| formula | space group | system | theory | calculated energy band gap [eV] |
|---|---|---|---|---|
| SnSi4Ge5 | Cm | - | HSE06@PBE | 0.87 |
| Ta2NbCN2 | Pm | biaxially strained by +3% in the (100) plane, cell otherwise fixed | RPBE | 0.00 |
| CdMgSSe | P3m1 | - | PBE0 | 3.14 |
| LiPdIn2 | Fm-3m | - | vdW-DF | 0.00 |